DFT results

[HSE06@PBE] rhombohedral bismuth(III) selenide, sheet, 2 ML: ionization energy = 5.78 eV